Calculated properties

Within PBEsol on HSE06 geometries, Al on Ge's site next to Al on Ge's site in alpha-quartz GeO2 (space group P3121) (charge -1, spin 1/2, about C1 symmetry, nucleus: Ge with 4 O at 1.71 to 1.76 Å, 3.97 Å from the atom with the most spin) is found to have an e²qQ/h of ⁷³Ge of 22.6 MHz and a N↑ − N↓ in the atom's Voronoi cell of 0.000 electrons. Within r2SCAN on HSE06 geometries, the Ge-Y pair (GeLa–YLa) in hexagonal lanthana (charge 0, spin 1/2, about Cs symmetry, nucleus: Ge with 4 O at 1.88 to 1.93 Å, part of the defect and with the most spin) (remark: this charge is never the stable one) is found to have an e²qQ/h of ⁷³Ge of 24.5 MHz and a N↑ − N↓ in the atom's Voronoi cell of 0.431 electrons.